Compound; Space group; Case; observed; Functional; Remark; Result
tetragonal TlS (110); I4/mcm, tetragonal; another termination; -; r2SCAN+rVV10; may be polar; surface energy per unit area 0.69 J/m²
orthorhombic Cd2ZnO3; Imm2, orthorhombic; -; -; HSE06 with spin-orbit coupling where it matters, at 300 K; -; electron density-of-states effective mass (HSE06) 0.18 m₀
OsIr2Al2Ge5; I4/mmm; -; -; r2SCAN; -; cell volume per atom 16.6 Å^3/atom
orthorhombic MgRhIrS4; Imma, orthorhombic; -; -; HSE06; -; "theoretical Eg^dir 1.58 eV; theoretical band gap with SOC 1.54 eV"
hexagonal MoSe2; P63mc, hexagonal; -; MoSe2 (2H, P63/mmc): band gap = 1.1 eV (indirect); HSE06; -; theoretical E_gap 1.40 eV
1T-PdS2; -; -; -; r2SCAN; -; theoretical Eg^dir 0.73 eV
orthorhombic NdMgSb2; Pbcm, orthorhombic; -; -; optB86b-vdW; -; cell volume per atom 27.1 Å^3/atom
cubic LiZnSn; F-43m, cubic; -; -; r2SCAN+rVV10; -; "theoretical density 5.31 g/cm^3; formation energy with respect to competing phases 57 meV per atom; cohesive energy 2.46 eV per atom; DOS at EF 0.34 per eV per atom"
monoclinic Ag2In2Te3Se; C2, monoclinic; -; -; HSE06; -; theoretical Eg^dir 0.95 eV
monoclinic GdLu3O6 (30-1); Pm, monoclinic; -; -; r2SCAN; -; surface energy per unit area 1.22 J/m²
trigonal MgSi2B2; P-3m1, trigonal; -; -; r2SCAN+rVV10; -; cell volume per atom 12.0 Å^3/atom
tetragonal NH4WO3; P-4m2, tetragonal; -; -; r2SCAN; -; cell volume per atom 6.9 Å^3/atom
cubic HfN2; Pa-3, cubic; -; -; r2SCAN; -; magnetization M 0.00 μB per atom
tetragonal BaCu3AuTe2 (103); P4/nmm, tetragonal; -; -; PBEsol; -; vacuum work function 3.83 eV
LaNiN; P42/mmc; (001) surface, no spin; -; r2SCAN; -; surface energy per unit area 1.26 J/m²
hexagonal Mg2Zn3Ga (20-21); P63/mmc, hexagonal; -; -; r2SCAN; -; surface energy per unit area 0.83 J/m²
monoclinic TiNb2; P21/m, monoclinic; -; -; r2SCAN+rVV10; -; cell volume per atom 17.6 Å^3/atom
rhombohedral Sc3InTe6; R3, rhombohedral; temperature: 900, bands: hse06, carriers: holes, doping: 19; -; AMSET without the carriers' screening of phonons (r2SCAN's bands fitted to HSE06's, with spin-orbit coupling); -; "Seebeck coefficient calculated with AMSET at 900 K and a hole concentration of 10¹⁹ cm⁻³ 256 μV/K; AMSET power factor S²σ at optimal hole doping at 900 K 11.2 μW/(cm K²); p-type PF_max (AMSET, best axis, 900 K) 11.6 μW/(cm K²); best-to-worst-axis S²σ ratio at 900 K from AMSET, at the hole concentration that maximises the best-axis S²σ 1.1; peak p-type ZT at 900 K with an assumed lattice thermal conductivity 0.58"
tetragonal FeNi2 (114); I41/amd, tetragonal; -; -; r2SCAN; -; vacuum work function 4.69 eV
tetragonal Pb2FeRuO6; I4mm, tetragonal; -; -; HSE06; -; magnetization M 0.00 μB per atom
tetragonal Bi2MnO4; P4/ncc, tetragonal; -; -; r2SCAN+U; -; "largest atom-resolved magnetic moment 4.00 μB; saturation magnetisation μ_0M_s 0.00 T; lowest energy among non-FM spin configurations, referenced to FM -82 meV per magnetic atom"
monoclinic Mg3Nb2O8; P2/c, monoclinic; -; -; PBE0, of the electrons alone, at long wavelengths; -; "birefringence Δn 0.232; real part of the refractive index 1.918"
orthorhombic LiB6C; Amm2, orthorhombic; -; -; HSE06; -; magnetization M 0.00 μB per atom
tetragonal Zn4SeS3; I-42m, tetragonal; -; -; ensemble Monte Carlo (on r2SCAN's valleys corrected by HSE06); -; "average electron velocity over the first 50 nm at 100 kV/cm 2.36 10⁷ cm/s; electron drift velocity at 100 kV/cm 1.39 10⁷ cm/s"
cubic Ca3ErO4; Pm-3m, cubic; -; -; r2SCAN, for the best-conducting or the mean polarisation; -; "threshold energy for interband transitions to give ε″ = 1 (most conductive or averaged polarisation) 1.10 eV; lowest plasmon excitation energy (polarization-averaged or polarized along the best-conducting direction) 2.37 eV"
hexagonal delafossite CuScO2; -; temperature: 300; -; Boltzmann equation in r2SCAN+U; -; "mean relative phonon linewidth at 300 K (BTE, r2SCAN+U) 1.30 %; coherence fraction κC/κL at 300 K (r2SCAN+U, BTE) 0.84 %"
Mn3Co3Ge2P; P-62m; -; -; r2SCAN; -; "G 89 GPa; tensile modulus 226 GPa"
monoclinic Be2VN3; Cc, monoclinic; -; -; QSGW; -; QSGW direct band gap 3.35 eV
hexagonal KSr3Ta4O12; P-6m2, hexagonal; -; -; r2SCAN; the magnetic order is undecided; "largest atom-resolved magnetic moment 0.14 μB; saturation magnetisation μ_0M_s 0.04 T; magnitude of the spin polarization at the Fermi level 31 %"
rhombohedral Cs6CdTl6Ge6 (0001); R-3, rhombohedral; -; -; PBEsol; perhaps lowered by a distortion; surface energy per unit area 0.18 J/m²
Bi2Sn2Te3; R-3m; -; -; r2SCAN+rVV10; -; "theoretical density 7.57 g/cm^3; formation energy with respect to competing phases 54 meV per atom; cohesive energy 2.97 eV per atom; DOS at EF 0.64 per eV per atom"
tetragonal ZnBeSi2N4; I-4, tetragonal; -; -; r2SCAN; -; "theoretical density 4.17 g/cm^3; formation energy with respect to competing phases 51 meV per atom; cohesive energy 5.34 eV per atom"